DFT results

Al4C2SSe (No. 82) by DFT-PBEsol -> elastic modulus C13 86.92 GPa, elastic modulus C33 157.8 GPa, elastic modulus C44 90.41 GPa, ν_H 0.260, v_L (polycrystal) 7.838 km/s, polycrystalline transverse sound velocity 4.464 km/s
TiWGe (I4mm) by DFT-PBEsol -> elastic modulus C13 123.1 GPa, elastic modulus C33 375.8 GPa, elastic modulus C44 99.63 GPa, unscreened plasma energy averaged over polarisation directions 3.319 eV, basal-plane Drude plasma energy ħω_p 3.019 eV, ω_p ∥ c 3.850 eV
Cl6IrLiRb2 (No. 87) by DFT-r2SCAN (remark: doubtful) -> elastic modulus C13 21.21 GPa, elastic modulus C33 40.99 GPa, elastic modulus C44 17.11 GPa, ν_H 0.288, v_L (polycrystal) 3.410 km/s, polycrystalline transverse sound velocity 1.861 km/s
Cd2Sc (No. 191) by DFT-r2SCAN -> elastic modulus C13 37.31 GPa, elastic modulus C33 102.6 GPa, elastic modulus C44 31.79 GPa, ν_H 0.264, v_L (polycrystal) 4.196 km/s, polycrystalline transverse sound velocity 2.375 km/s
BaNi2Si (No. 166) by DFT-PBEsol -> elastic modulus C13 36.50 GPa, elastic modulus C33 121.5 GPa, elastic modulus C44 11.85 GPa, unscreened plasma energy averaged over polarisation directions 5.119 eV, basal-plane Drude plasma energy ħω_p 6.036 eV, ω_p ∥ c 2.397 eV
H4La2Te (No. 166) by DFT-r2SCAN -> elastic modulus C13 27.73 GPa, elastic modulus C33 129.3 GPa, elastic modulus C44 31.62 GPa, ν_H 0.235, v_L (polycrystal) 4.573 km/s, polycrystalline transverse sound velocity 2.691 km/s
BaO6WZr (No. 149) by DFT-HSE06 -> elastic modulus C13 46.61 GPa, elastic modulus C33 92.77 GPa, elastic modulus C44 28.52 GPa, ν_H 0.323, v_L (polycrystal) 4.883 km/s, polycrystalline transverse sound velocity 2.498 km/s
Cd5PbS6 (No. 146) by DFT-PBEsol -> elastic modulus C13 41.79 GPa, elastic modulus C33 55.38 GPa, elastic modulus C44 12.75 GPa, ν_H 0.395, v_L (polycrystal) 3.602 km/s, polycrystalline transverse sound velocity 1.503 km/s
BeZn3TeS3 (R3m) by GAM -> elastic modulus C13 28.99 GPa, elastic modulus C33 119.2 GPa, elastic modulus C44 30.67 GPa, ν_H 0.257, v_L (polycrystal) 4.981 km/s, polycrystalline transverse sound velocity 2.850 km/s
Co2NiPt (No. 123) by HISS -> elastic modulus C13 125.8 GPa, elastic modulus C33 247.3 GPa, elastic modulus C44 101.9 GPa, highest spin moment of any atom 2.289 μB, ν_H 0.317, v_L (polycrystal) 4.521 km/s
Br2INa (No. 194) by HISS -> elastic modulus C13 11.77 GPa, elastic modulus C33 52.60 GPa, elastic modulus C44 0.41 GPa, ν_H 0.407
Fe3CoPt2 (P4/mmm) by DFT-r2SCAN -> elastic modulus C13 170.1 GPa, elastic modulus C33 290.9 GPa, elastic modulus C44 117.4 GPa, highest spin moment of any atom 3.351 μB, ν_H 0.304, v_L (polycrystal) 5.093 km/s
Ag2AuSn (No. 123) by DFT-HSE06 -> elastic modulus C13 67.17 GPa, elastic modulus C33 112.0 GPa, elastic modulus C44 23.44 GPa, ν_H 0.386, v_L (polycrystal) 3.179 km/s, polycrystalline transverse sound velocity 1.370 km/s
HfRuSi2V (No. 119) by DFT-PBEsol -> elastic modulus C13 180.6 GPa, elastic modulus C33 303.7 GPa, elastic modulus C44 20.23 GPa, highest spin moment of any atom 0.505 μB, ν_H 0.424, v_L (polycrystal) 4.959 km/s
Ir2InPb (P4/mmm) by DFT-PBEsol -> elastic modulus C13 147.2 GPa, elastic modulus C33 235.9 GPa, elastic modulus C44 30.86 GPa, ν_H 0.388, v_L (polycrystal) 3.682 km/s, polycrystalline transverse sound velocity 1.575 km/s
GaLa2Zn (No. 123) by DFT-PBEsol -> elastic modulus C13 45.45 GPa, elastic modulus C33 74.89 GPa, elastic modulus C44 32.89 GPa, unscreened plasma energy averaged over polarisation directions 4.161 eV, basal-plane Drude plasma energy ħω_p 4.099 eV, ω_p ∥ c 4.281 eV
AgAl2LiTe4 (No. 82) by DFT-PBEsol -> elastic modulus C13 32.80 GPa, elastic modulus C33 50.41 GPa, elastic modulus C44 20.31 GPa, ν_H 0.329, v_L (polycrystal) 3.499 km/s, polycrystalline transverse sound velocity 1.768 km/s
Sc3Mn2Pd (P4/mmm) by DFT-PBEsol -> elastic modulus C13 84.39 GPa, elastic modulus C33 153.5 GPa, elastic modulus C44 53.94 GPa, highest spin moment of any atom 1.990 μB, ν_H 0.294, v_L (polycrystal) 4.880 km/s
CdGeNa2Se4 (No. 121) by DFT-PBEsol -> elastic modulus C13 13.87 GPa, elastic modulus C33 83.00 GPa, elastic modulus C44 8.99 GPa, ν_H 0.319, v_L (polycrystal) 3.049 km/s, polycrystalline transverse sound velocity 1.572 km/s
AsF4Fr2H2K (No. 139) by DFT-HSE06 -> elastic modulus C13 13.72 GPa, elastic modulus C33 39.76 GPa, elastic modulus C44 12.21 GPa, ν_H 0.268, v_L (polycrystal) 2.976 km/s, polycrystalline transverse sound velocity 1.676 km/s
FeLiO6Pb2 (No. 146) by DFT-PBEsol -> elastic modulus C13 37.90 GPa, elastic modulus C33 73.44 GPa, elastic modulus C44 42.52 GPa, highest spin moment of any atom 1.398 μB, ν_H 0.246, v_L (polycrystal) 4.035 km/s
Hf3Se8Te (No. 166) by rVV10 -> elastic modulus C13 12.12 GPa, elastic modulus C33 37.24 GPa, elastic modulus C44 5.20 GPa, ν_H 0.288
LaHfAs2 (R-3m) by DFT-PBEsol -> elastic modulus C13 78.22 GPa, elastic modulus C33 155.1 GPa, elastic modulus C44 85.29 GPa, unscreened plasma energy averaged over polarisation directions 4.438 eV, basal-plane Drude plasma energy ħω_p 4.507 eV, ω_p ∥ c 4.295 eV
AuCs3I2 (No. 139) by N12 -> elastic modulus C13 2.26 GPa, elastic modulus C33 17.94 GPa, elastic modulus C44 2.51 GPa, ν_H 0.274, v_L (polycrystal) 1.772 km/s, polycrystalline transverse sound velocity 0.989 km/s